First-principles data

| Compound | System | Theory | Remark | Result |
|---|---|---|---|---|
| amorphous Ga-Zn oxide (Ga:Zn = 1:2) | 15 O atoms (those within 4 Å of the defect) at an O vacancy holding one H (charge +1; as H on metal; the missing O was bonded to 4 Zn; nearest metals Zn at 1.8 Å, Zn at 2.0 Å, Zn at 2.5 Å, Zn at 3.0 Å and Ga at 3.0 Å) | DFT (r2SCAN) | not checked against measurements; a learned potential made the glass; without the cell's charged background, about 0.2 eV higher per unit of positive charge | mean initial-state O 1s binding-energy shift (relative to the same atoms without the defect) 0.02 eV |
| amorphous InGaZnO4 (cooled at 3 K/ps) | 13 O atoms (those within 4 Å of the defect) at interstitial H (charge -1; as H on metal; nearest metals Zn at 1.8 Å, In at 2.0 Å, Zn at 2.1 Å, Ga at 3.1 Å and Ga at 3.4 Å) | DFT (r2SCAN) | not checked against measurements; a learned potential made the glass; usually not the lowest form at this charge; includes a lasting rearrangement of the glass; without the cell's charged background, about 0.2 eV higher per unit of positive charge | mean initial-state O 1s binding-energy shift (relative to the same atoms without the defect) -0.12 eV |
| In-Ga-Zn oxide (amorphous, 1:2:1 metal atomic ratio) | 12 O atoms (those within 4 Å of the defect) at an O vacancy holding one H (charge +1; as H on metal; the missing O was bonded to 1 In, 2 Ga and 1 Zn; nearest metals Ga at 1.8 Å, Ga at 2.1 Å, In at 2.2 Å, Zn at 2.4 Å and Zn at 3.6 Å) | DFT (r2SCAN) | not checked against measurements; a learned potential made the glass; without the cell's charged background, about 0.2 eV higher per unit of positive charge | mean initial-state O 1s binding-energy shift (relative to the same atoms without the defect) 0.21 eV |
| o-Hf0.5Zr0.5O2(100) on a-Al2O3 | model's 57 O atoms bonded to three Al in the amorphous Al2O3 in a stack | PBEsol on HSE06 geometries | atoms' shifts narrowly missed their lab check; one small model of the interface; the alloy is an ordered stand-in; includes this model's interface dipole | mean initial-state O 1s binding-energy shift (relative to the mean line inside the orthorhombic Hf0.5Zr0.5O2) -0.25 eV; lowest initial-state O 1s binding-energy shift (relative to the mean line inside the orthorhombic Hf0.5Zr0.5O2) -1.08 eV; highest initial-state O 1s binding-energy shift (relative to the mean line inside the orthorhombic Hf0.5Zr0.5O2) 0.64 eV |
| In-Ga-Zn oxide (amorphous, 2:3:1 metal atomic ratio) | 12 O atoms (those within 4 Å of the defect) at an O vacancy (charge +2; the missing O was bonded to 1 In and 2 Ga; nearest metals In at 2.2 Å, Ga at 2.2 Å, Ga at 2.3 Å, In at 3.4 Å and Zn at 3.4 Å) | DFT (r2SCAN) | not checked against measurements; a learned potential made the glass; without the cell's charged background, about 0.2 eV higher per unit of positive charge | mean initial-state O 1s binding-energy shift (relative to the same atoms without the defect) 0.34 eV |
| HfO2/SiO2 on Si(110) | model's 8 O atoms bonded to four Hf in the amorphous HfO2 in a stack | PBEsol on HSE06 geometries | atoms' shifts narrowly missed their lab check; one small model of the interface; includes this model's interface dipole | mean initial-state O 1s binding-energy shift (relative to the mean line inside the amorphous SiO2 on the channel's upper face) -0.16 eV; lowest initial-state O 1s binding-energy shift (relative to the mean line inside the amorphous SiO2 on the channel's upper face) -0.28 eV; highest initial-state O 1s binding-energy shift (relative to the mean line inside the amorphous SiO2 on the channel's upper face) -0.02 eV |
| a-In-Ga-O (cation ratio In:Ga = 3:1) | 11 O atoms (those within 4 Å of the defect) at an O vacancy holding one H (charge +1; as H on metal; the missing O was bonded to 2 In and 1 Ga; nearest metals Ga at 1.8 Å, In at 2.6 Å, In at 2.6 Å, Ga at 2.9 Å and In at 3.6 Å) | DFT (r2SCAN) | not checked against measurements; a learned potential made the glass; without the cell's charged background, about 0.2 eV higher per unit of positive charge | mean initial-state O 1s binding-energy shift (relative to the same atoms without the defect) -0.01 eV |
| Hf0.5Zr0.5O2/SiO2/Si(001) | model's 5 O atoms bonded to one Hf, one Si and one Zr in the amorphous Hf0.5Zr0.5O2 in a stack | PBEsol on HSE06 geometries | atoms' shifts narrowly missed their lab check; one small model of the interface; includes this model's interface dipole | mean initial-state O 1s binding-energy shift (relative to the mean line inside the amorphous SiO2 on the channel's upper face) 0.15 eV; lowest initial-state O 1s binding-energy shift (relative to the mean line inside the amorphous SiO2 on the channel's upper face) -0.09 eV; highest initial-state O 1s binding-energy shift (relative to the mean line inside the amorphous SiO2 on the channel's upper face) 0.37 eV |
| glassy In2O3 | 11 O atoms (those within 4 Å of the defect) at interstitial H (charge -1; as H on metal; nearest metals In at 1.9 Å, In at 2.0 Å, In at 2.9 Å, In at 3.0 Å and In at 3.2 Å) | DFT (r2SCAN) | not checked against measurements; a learned potential made the glass; usually not the lowest form at this charge; without the cell's charged background, about 0.2 eV higher per unit of positive charge | mean initial-state O 1s binding-energy shift (relative to the same atoms without the defect) -0.10 eV |
| a-In-Zn-O (cation ratio In:Zn = 1:3) | 11 O atoms (those within 4 Å of the defect) at interstitial H (charge -1; as H on metal; nearest metals Zn at 1.7 Å, Zn at 1.7 Å, Zn at 2.6 Å, Zn at 2.6 Å and Zn at 2.7 Å) | DFT (r2SCAN) | not checked against measurements; a learned potential made the glass; usually not the lowest form at this charge; without the cell's charged background, about 0.2 eV higher per unit of positive charge | mean initial-state O 1s binding-energy shift (relative to the same atoms without the defect) -0.19 eV |
| a-Ga-Zn-O (cation ratio Ga:Zn = 5:1) | 12 non-hydroxyl O atoms (those within 4 Å of the defect) at interstitial H (charge -1; as a hydroxyl; nearest metals Zn at 2.4 Å, Ga at 2.4 Å, Ga at 2.9 Å, Ga at 3.1 Å and Ga at 3.6 Å) | DFT (r2SCAN) | not checked against measurements; a learned potential made the glass; metals trap two of the electrons, and in HSE06 such forms are almost never as stable as charge +1; includes a lasting rearrangement of the glass; without the cell's charged background, about 0.2 eV higher per unit of positive charge | mean initial-state O 1s binding-energy shift (relative to the same atoms without the defect) -0.01 eV |
| In-Ga-Zn oxide (amorphous, 5:1:6 metal atomic ratio) | 13 O atoms (those within 4 Å of the defect) at an O vacancy holding one H (charge -1; as H on metal; the missing O was bonded to 1 In, 1 Ga and 2 Zn; nearest metals Zn at 2.0 Å, In at 2.1 Å, Zn at 2.3 Å, Ga at 2.4 Å and Zn at 2.9 Å) | DFT (r2SCAN) | not checked against measurements; a learned potential made the glass; it may ionize in a larger cell; metals trap two of the electrons, and in HSE06 such forms are almost never as stable as charge +1; without the cell's charged background, about 0.2 eV higher per unit of positive charge | mean initial-state O 1s binding-energy shift (relative to the same atoms without the defect) 0.04 eV |
| In-Ga-Zn oxide (amorphous, 2:1:1 metal atomic ratio) | 10 O atoms (those within 4 Å of the defect) at an O vacancy (charge +2; the missing O was bonded to 2 In and 1 Zn; nearest metals In at 2.2 Å, Zn at 2.4 Å, In at 2.4 Å, In at 3.1 Å and Zn at 3.2 Å) | DFT (r2SCAN) | not checked against measurements; a learned potential made the glass; without the cell's charged background, about 0.2 eV higher per unit of positive charge | mean initial-state O 1s binding-energy shift (relative to the same atoms without the defect) 0.09 eV |
| In-Ga-Zn oxide (amorphous, 1:3:6 metal atomic ratio) | 13 non-hydroxyl O atoms (those within 4 Å of the defect) at interstitial H (charge +1; as a hydroxyl; nearest metals Ga at 2.4 Å, In at 2.6 Å, In at 2.6 Å, Zn at 2.7 Å and Zn at 2.9 Å) | DFT (r2SCAN) | not checked against measurements; a learned potential made the glass; without the cell's charged background, about 0.2 eV higher per unit of positive charge | mean initial-state O 1s binding-energy shift (relative to the same atoms without the defect) 0.18 eV |
| a-HfO2-coated a-Al2O3 | model's 11 O atoms bonded to two Al and one Hf in the amorphous Al2O3 in a stack | PBEsol on HSE06 geometries | atoms' shifts narrowly missed their lab check; one small model of the interface; the band offset between the layers probably has the wrong sign | mean initial-state O 1s binding-energy shift (relative to the mean line inside the amorphous HfO2) 0.11 eV; lowest initial-state O 1s binding-energy shift (relative to the mean line inside the amorphous HfO2) -0.45 eV; highest initial-state O 1s binding-energy shift (relative to the mean line inside the amorphous HfO2) 0.56 eV |
| In-Ga-Zn oxide (amorphous, 4:2:3 metal atomic ratio) | 11 O atoms (those within 4 Å of the defect) at an O vacancy holding one H (charge +1; as H on metal; the missing O was bonded to 1 In, 1 Ga and 1 Zn; nearest metals Ga at 1.8 Å, In at 2.1 Å, Zn at 2.4 Å, In at 3.2 Å and Zn at 3.3 Å) | DFT (r2SCAN) | not checked against measurements; a learned potential made the glass; without the cell's charged background, about 0.2 eV higher per unit of positive charge | mean initial-state O 1s binding-energy shift (relative to the same atoms without the defect) 0.22 eV |
| In-Ga-Zn oxide (amorphous, 2:1:2 metal atomic ratio) | 9 non-hydroxyl O atoms (those within 4 Å of the defect) at interstitial H (charge -1; as a hydroxyl; nearest metals Zn at 2.6 Å, In at 2.7 Å, In at 2.7 Å, In at 2.8 Å and Zn at 3.0 Å) | DFT (r2SCAN) | not checked against measurements; a learned potential made the glass; metals trap two of the electrons, and in HSE06 such forms are almost never as stable as charge +1; includes a lasting rearrangement of the glass; without the cell's charged background, about 0.2 eV higher per unit of positive charge | mean initial-state O 1s binding-energy shift (relative to the same atoms without the defect) -0.10 eV |
| o-HfO2(100) on a-SiO2 | model's 3 O atoms bonded to two Hf in the orthorhombic HfO2 in a stack | PBEsol on HSE06 geometries | atoms' shifts narrowly missed their lab check; one small model of the interface | mean initial-state O 1s binding-energy shift (relative to the mean line inside the orthorhombic HfO2) -0.74 eV; lowest initial-state O 1s binding-energy shift (relative to the mean line inside the orthorhombic HfO2) -0.75 eV; highest initial-state O 1s binding-energy shift (relative to the mean line inside the orthorhombic HfO2) -0.73 eV |
| In-Ga-Zn oxide (amorphous, 3:1:1 metal atomic ratio) | 12 O atoms (those within 4 Å of the defect) at an O vacancy (charge +2; the missing O was bonded to 2 In and 1 Ga; nearest metals Ga at 1.9 Å, In at 2.2 Å, In at 2.2 Å, In at 3.4 Å and In at 3.8 Å) | DFT (r2SCAN) | not checked against measurements; a learned potential made the glass; includes a lasting rearrangement of the glass; without the cell's charged background, about 0.2 eV higher per unit of positive charge | mean initial-state O 1s binding-energy shift (relative to the same atoms without the defect) 0.19 eV |
| amorphous Hf0.5Zr0.5O2 on amorphous SiO2 | model's 6 O atoms bonded to three Hf in the amorphous Hf0.5Zr0.5O2 in a stack | PBEsol on HSE06 geometries | atoms' shifts narrowly missed their lab check; one small model of the interface | mean initial-state O 1s binding-energy shift (relative to the mean line inside the amorphous Hf0.5Zr0.5O2) -0.11 eV; lowest initial-state O 1s binding-energy shift (relative to the mean line inside the amorphous Hf0.5Zr0.5O2) -0.45 eV; highest initial-state O 1s binding-energy shift (relative to the mean line inside the amorphous Hf0.5Zr0.5O2) 0.09 eV |
| a-In-Ga-O (cation ratio In:Ga = 1:1) | 11 O atoms (those within 4 Å of the defect) at an O vacancy (charge +2; the missing O was bonded to 3 In and 1 Ga; nearest metals Ga at 2.0 Å, In at 2.3 Å, In at 2.5 Å, In at 2.7 Å and In at 3.3 Å) | DFT (r2SCAN) | not checked against measurements; a learned potential made the glass; without the cell's charged background, about 0.2 eV higher per unit of positive charge | mean initial-state O 1s binding-energy shift (relative to the same atoms without the defect) 0.21 eV |
| In-Ga-Zn oxide (amorphous, 1:3:2 metal atomic ratio) | 14 O atoms (those within 4 Å of the defect) at an O vacancy holding one H (charge +1; as H on metal; the missing O was bonded to 1 Ga and 3 Zn; nearest metals Ga at 1.7 Å, Zn at 2.1 Å, Zn at 2.1 Å, Zn at 2.3 Å and Ga at 3.0 Å) | DFT (r2SCAN) | not checked against measurements; a learned potential made the glass; without the cell's charged background, about 0.2 eV higher per unit of positive charge | mean initial-state O 1s binding-energy shift (relative to the same atoms without the defect) 0.23 eV |
| amorphous Y2O3 on amorphous SiO2 | model's 4 O atoms bonded to one Si and one Y in the amorphous SiO2 in a stack | PBEsol on HSE06 geometries | atoms' shifts narrowly missed their lab check; one small model of the interface; includes this model's interface dipole | mean initial-state O 1s binding-energy shift (relative to the mean line inside the amorphous Y2O3) -0.14 eV; lowest initial-state O 1s binding-energy shift (relative to the mean line inside the amorphous Y2O3) -0.28 eV; highest initial-state O 1s binding-energy shift (relative to the mean line inside the amorphous Y2O3) 0.06 eV |
| In-Ga-Zn oxide (amorphous, 1:1:2 metal atomic ratio) | 11 O atoms (those within 4 Å of the defect) at an O vacancy (charge 0; the missing O was bonded to 2 Ga and 1 Zn; nearest metals Ga at 1.6 Å, Ga at 1.6 Å, Zn at 2.4 Å, Zn at 3.2 Å and Zn at 3.6 Å) | DFT (r2SCAN) | not checked against measurements; a learned potential made the glass | mean initial-state O 1s binding-energy shift (relative to the same atoms without the defect) 0.06 eV |
| amorphous In-Zn oxide (In:Zn = 1:2) | 14 O atoms (those within 4 Å of the defect) at an O vacancy (charge 0; the missing O was bonded to 2 In and 2 Zn; nearest metals In at 1.5 Å, Zn at 1.9 Å, In at 2.6 Å, Zn at 3.0 Å and Zn at 3.0 Å) | DFT (r2SCAN) | not checked against measurements; a learned potential made the glass | mean initial-state O 1s binding-energy shift (relative to the same atoms without the defect) -0.02 eV |
| In-Ga-Zn oxide (amorphous, 1:4:1 metal atomic ratio) | 10 O atoms (those within 4 Å of the defect) at interstitial H (charge -1; as H on metal; nearest metals Ga at 1.5 Å, Zn at 1.7 Å, Ga at 2.9 Å, Ga at 3.3 Å and Ga at 3.4 Å) | DFT (r2SCAN) | not checked against measurements; a learned potential made the glass; usually not the lowest form at this charge; without the cell's charged background, about 0.2 eV higher per unit of positive charge | mean initial-state O 1s binding-energy shift (relative to the same atoms without the defect) -0.09 eV |
| a-La2O3-coated a-SiO2 | model's 16 O atoms bonded to two La and one Si in the amorphous SiO2 in a stack | PBEsol on HSE06 geometries | atoms' shifts narrowly missed their lab check; one small model of the interface; includes this model's interface dipole | mean initial-state O 1s binding-energy shift (relative to the mean line inside the amorphous La2O3) 0.49 eV; lowest initial-state O 1s binding-energy shift (relative to the mean line inside the amorphous La2O3) -0.11 eV; highest initial-state O 1s binding-energy shift (relative to the mean line inside the amorphous La2O3) 0.97 eV |
| In-Ga-Zn oxide (amorphous, 3:2:1 metal atomic ratio) | 11 O atoms (those within 4 Å of the defect) at an O vacancy (charge 0; the missing O was bonded to 2 In and 1 Ga; nearest metals In at 1.7 Å, In at 1.8 Å, Ga at 2.4 Å, In at 3.0 Å and Ga at 3.4 Å) | DFT (r2SCAN) | not checked against measurements; a learned potential made the glass | mean initial-state O 1s binding-energy shift (relative to the same atoms without the defect) 0.02 eV |
| In-Ga-Zn oxide (amorphous, 3:1:2 metal atomic ratio) | 96 O atoms, pristine, quenched model 7 | DFT (r2SCAN) | not checked against measurements; a learned potential made the glass | mean initial-state O 1s binding-energy shift (of the 19 bonded to 3 In and 1 Zn, relative to the mean of all) -0.09 eV; mean initial-state O 1s binding-energy shift (of the 11 bonded to 4 In, relative to the mean of all) 0.00 eV; mean initial-state O 1s binding-energy shift (of the 8 bonded to 1 In, 1 Ga and 1 Zn, relative to the mean of all) -0.16 eV; mean initial-state O 1s binding-energy shift (of the 7 bonded to 1 In, 1 Ga and 2 Zn, relative to the mean of all) 0.36 eV |
| a-Ga-Zn-O (cation ratio Ga:Zn = 1:5) | 11 O atoms (those within 4 Å of the defect) at an O vacancy (charge 0; the missing O was bonded to 4 Zn; nearest metals Zn at 1.5 Å, Zn at 1.7 Å, Zn at 2.0 Å, Zn at 2.1 Å and Zn at 2.8 Å) | DFT (r2SCAN) | not checked against measurements; a learned potential made the glass | mean initial-state O 1s binding-energy shift (relative to the same atoms without the defect) 0.08 eV |
| glassy Ga2O3 | 12 O atoms (those within 4 Å of the defect) at an O vacancy (charge 0; the missing O was bonded to 4 Ga; nearest metals Ga at 1.5 Å, Ga at 1.8 Å, Ga at 2.3 Å, Ga at 2.3 Å and Ga at 3.4 Å) | DFT (r2SCAN) | not checked against measurements; a learned potential made the glass | mean initial-state O 1s binding-energy shift (relative to the same atoms without the defect) 0.02 eV |
| amorphous Al2O3 on β-Ga2O3(-201) | model's 3 O atoms bonded to four Al in the amorphous Al2O3 in a stack | PBEsol on HSE06 geometries | atoms' shifts narrowly missed their lab check; one small model of the interface; the glass has partly ordered; includes this model's interface dipole | mean initial-state O 1s binding-energy shift (relative to the mean line inside the β-Ga2O3) -0.85 eV; lowest initial-state O 1s binding-energy shift (relative to the mean line inside the β-Ga2O3) -1.25 eV; highest initial-state O 1s binding-energy shift (relative to the mean line inside the β-Ga2O3) -0.56 eV |